Computed values

Compound	Space group	Functional	Volume [Å³ per atom]
orthorhombic ZnSc2S	Cmcm	DFT (r2SCAN)	18.6